GFN1-xTB (tight binding) run on Ge₇C (space group P3m1) finished: volume = 21.5 Å³ per atom
revPBE+D3(BJ) run on CaH₂O₂, freestanding sheet, +1.5% biaxial strain in its plane finished: EA = 1.15 eV
PBEsol run on BaFe₂PbO₆ (space group P4/mmm), -1.6% biaxial strain in the (001) plane finished: out-of-plane strain ε⊥ for the (001) orientation = 1.465 %
PBEsol run on PbSrTiSnO₆ (space group P4/mmm), on the lattice of PbSrZrSnO6 finished: me* = 0.32 m_0